DFT results

PET-OMat-S (machine-learned potential) predicts that Ni2TaP2 in P-3m1 has a softest optical mode frequency at q = 0 (negative if unstable) of 132.8 cm^-1.
GGA-PBEsol gives the (1 0 0) surface of CuNiYSi2 in I-4m2 (film 11.8 angstroms in thickness) an electron work function of 4.31 eV.
GGA-PBEsol predicts that the (110) surface of Y5Bi4Se in I4/m (20.6 Å film) has a surface energy γ of 0.86 J/m^2.
r²SCAN predicts that the (1 0 0) surface of GaCuSrSi2 in I-4m2 (film 8.5 angstroms in thickness) has an average DOS within approximately ±0.2 eV of the Fermi level of 0.420 states/eV per atom.